When the reactant complex (RC) of the oxidative addition IrCl(CO)2(g) + CH4(g) → IrH(CH3)Cl(CO)2(g) (singlet) is calculated with PBE0-D3(BJ)//ωB97X-D3(BJ) (remark: not checked against measurements), the enthalpy at 298 K relative to the separated reactants is -34.0 kJ/mol.
When the encounter complex in the gas-phase silyl-transfer reaction between GaF3 and SiHCl3 yielding Ga(SiCl3)F2 and HF (singlet) is calculated with PBE0-D3(BJ)//ωB97X-D3(BJ) (remark: not checked against measurements), the enthalpy at 298 K relative to the separated reactants is -43.8 kJ/mol.
When the product-complex minimum on the gas-phase potential energy surface for the protolysis RhClI2 + HI → RhI3 + HCl (singlet) is calculated with ωB97M-V//ωB97X-D3(BJ) (remark: not checked against measurements; a ground state's spin is unsure), the enthalpy at 298 K relative to the separated reactants is -90.9 kJ/mol.
We ran ωB97M-V//ωB97X-D3(BJ) on the product adduct in the gas-phase ligand-exchange reaction of TiHBr3 with SiH4 to give TiH2Br2 and SiH3Br (singlet) (remark: not checked against measurements) and found that its enthalpy at 298 K relative to the separated reactants is 63.9 kJ/mol.